Computed values

Formula  Functional  Remark  ΔE of dissociation at 0 K [eV]
the gas-phase dissociation AgCp⁺ → Ag⁺ + Cp  ωB97M-V//ωB97X-D3(BJ)  not checked against measurements  1.75
Mn(CO)3⁺ formation via neutral loss of OH from Mn(OH)(CO)3⁺ in the gas phase  ωB97M-V//ωB97X-D3(BJ)  not checked against measurements; far from the other functionals  3.66
gas-phase dissociation AlF3(CO)⁺ (in loosely held pieces) → AlF3 + CO⁺  ωB97M-V//ωB97X-D3(BJ)  not checked against measurements; DFT may falsely share the charge between the ion's pieces  1.94
MoOS⁻(g) → MoS(g) + O⁻(g)  ωB97M-V//ωB97X-D3(BJ)  not checked against measurements  7.12
the gas-phase dissociation ZrCl4(AsH3)⁺ → ZrCl3(AsH3)⁺ + Cl  ωB97M-V//ωB97X-D3(BJ)  not checked against measurements  1.66
gas-phase dissociation GeH2(SMe2)⁻ (in loosely held pieces) → GeH(SMe2)⁻ (as loosely held pieces) + H  ωB97M-V//ωB97X-D3(BJ)  not checked against measurements  2.88
Cl atom loss from gas-phase RhCl2Br⁻ to give RhClBr⁻  ωB97M-V//ωB97X-D3(BJ)  not checked against measurements; a ground state's spin is unsure  2.78
the gas-phase dissociation Co(CO)(NO)(N2)⁺ → Co(NO)(N2) + CO⁺  ωB97M-V//ωB97X-D3(BJ)  not checked against measurements; spin-contaminated  8.46
the gas-phase dissociation SiHFBr2⁺ → SiHFBr + Br⁺  ωB97M-V//ωB97X-D3(BJ)  not checked against measurements  5.18
I atom loss from gas-phase GeOI⁻ to give GeO⁻  ωB97M-V//ωB97X-D3(BJ)  not checked against measurements  3.59
gas-phase dissociation Sn(OtBu)3⁻ → Sn(OtBu)2 + OtBu⁻  ωB97M-V//ωB97X-D3(BJ)  not checked against measurements  2.70
Nb(O)H3⁻(g) → Nb(O)H2(g) + H⁻(g)  ωB97M-V//ωB97X-D3(BJ)  not checked against measurements  3.75
gas-phase dissociation SiCpH2⁺ → SiCpH + H⁺  ωB97M-V//ωB97X-D3(BJ)  not checked against measurements  9.50
the gas-phase dissociation TaI2⁻ → TaI⁻ + I  ωB97M-V//ωB97X-D3(BJ)  not checked against measurements; includes a large, rough spin-orbit shift; a ground state's spin is unsure  3.97
the gas-phase dissociation ScCl2(NCO)⁺ → ScCl2 + NCO⁺  ωB97M-V//ωB97X-D3(BJ)  not checked against measurements; unsure, as CCSD(T) disagrees  6.18
splitting of a free, rearranged MoH6⁺ ion into neutral MoH5 and a singly charged hydrogen cation  ωB97M-V//ωB97X-D3(BJ)  not checked against measurements  8.61